Calculated properties

- wurtz-stannite Cu2CdSiS4: r2SCAN + SOC valence-band spin-splitting energy 1 meV, linear-in-k valence-band spin-splitting parameter 0.09 eV Å, spin-splitting energy ΔE (CB) 0.00 meV
- Li2BaHfCl8 [C2/m]: r2SCAN + SOC valence-band spin-splitting energy 0.00 meV, linear-in-k valence-band spin-splitting parameter 0.00 eV Å, spin-splitting energy ΔE (CB) 0.00 meV, spin-splitting coefficient α for conduction electrons 0.00 eV Å
- triclinic CsGaUO2(PO4)2 [P-1]: r2SCAN + SOC valence-band spin-splitting energy 0.00 meV, linear-in-k valence-band spin-splitting parameter 0.00 eV Å, spin-splitting energy ΔE (CB) 0.00 meV, spin-splitting coefficient α for conduction electrons 0.00 eV Å
- monoclinic C7H8O2 [P2_1/c]: r2SCAN + SOC valence-band spin-splitting energy 0.00 meV, linear-in-k valence-band spin-splitting parameter 0.00 eV Å, spin-splitting energy ΔE (CB) 0.00 meV, spin-splitting coefficient α for conduction electrons 0.00 eV Å
- monoclinic NaIn(SeO4)2 [C2/m]: r2SCAN + SOC valence-band spin-splitting energy 0.00 meV, linear-in-k valence-band spin-splitting parameter 0.00 eV Å, spin-splitting energy ΔE (CB) 0.00 meV, spin-splitting coefficient α for conduction electrons 0.00 eV Å
- CaBeF4 [I41/a]: r2SCAN + SOC valence-band spin-splitting energy 0.00 meV, linear-in-k valence-band spin-splitting parameter 0.00 eV Å, spin-splitting energy ΔE (CB) 0.00 meV, spin-splitting coefficient α for conduction electrons 0.00 eV Å
- PbMg3Br8 [R-3m]: r2SCAN + SOC valence-band spin-splitting energy 0.00 meV, linear-in-k valence-band spin-splitting parameter 0.00 eV Å, spin-splitting energy ΔE (CB) 0.00 meV, spin-splitting coefficient α for conduction electrons 0.00 eV Å
- Pb4Sn2Sb2O13 [Imm2]: r2SCAN + SOC valence-band spin-splitting energy 2 meV, spin-splitting energy ΔE (CB) 0.00 meV
- hexagonal ordered W0.5Mo0.5Se2 [P-6m2]: r2SCAN + SOC valence-band spin-splitting energy 0.00 meV, spin-splitting energy ΔE (CB) 50 meV
- tetragonal RbCdBrCl2 [P4/mmm]: r2SCAN + SOC valence-band spin-splitting energy 0.00 meV, linear-in-k valence-band spin-splitting parameter 0.00 eV Å, spin-splitting energy ΔE (CB) 0.00 meV, spin-splitting coefficient α for conduction electrons 0.00 eV Å
- orthorhombic RaCaMgAs2 [Cmc2_1]: r2SCAN + SOC valence-band spin-splitting energy 23 meV, linear-in-k valence-band spin-splitting parameter 0.36 eV Å, spin-splitting energy ΔE (CB) 0.00 meV
- monoclinic RbPa2SbS8 [Cm]: r2SCAN + SOC valence-band spin-splitting energy 4 meV, spin-splitting energy ΔE (CB) 76 meV